Calculated properties

Compound  Symmetry  Functional  Remark  Maximum zone-center phonon frequency (no LO-TO splitting) [cm-1]
In$_{4}$AlSb$_{5}$  I$\bar{4}$m2  r2SCAN  without LO-TO splitting  306